DFT results

trigonal Ba3OS2 [P-3m1, no. 164], +2.4% uniaxial strain along [1-100] by DFT-HSE06 → calculated smallest direct gap 3.213 eV, energy relative to the unstrained cell 1.889 meV/atom, uniaxial stress, positive in tension 0.866 GPa